Calculated properties

formula	system	functional	remark	result
amorphous SiO2 with 4.1×10¹⁴ OH/cm²	reaction [C6H4N3]* + HfCp(NMe2)3 → NMe2* + [C6H4N3]Hf(C5H5)(NMe2)2 (HfCp(NMe2)3 = (cyclopentadienyl)tris(dimethylamido)hafnium) at a full inhibitor layer of benzotriazole (bound by benzotriazole + OH* → C6H4N3* + H2O; 2.1 per nm²), less one molecule per cell,, 1.45 nm² supercell	optB88-vdW//r2SCAN+rVV10	not checked against measurements; one patch of a glass that a learned potential made; the reference layer relaxed to a lower form; the slab has a lower form	energy change of reaction from isolated reactants to adsorbed products -1.60 eV; reaction energy between isolated reactants and isolated products -0.28 eV
pristine Mo(110)	reaction Mo(cht)(CO)3 → Mo(cht)(CO)2* + CO* (Mo(cht)(CO)3 = tricarbonyl(cycloheptatriene)molybdenum) at a full inhibitor layer of bis(dimethylamino)dimethylsilane (bound by SiMe2(NMe2)2 → SiC6H17N2* + ½ H2; 2.0 per nm²), 1.54 nm² supercell	rev-vdW-DF2//r2SCAN+rVV10	not checked against measurements; the inhibitors move aside, over an unknown barrier	energy change of reaction from isolated reactants to adsorbed products -2.71 eV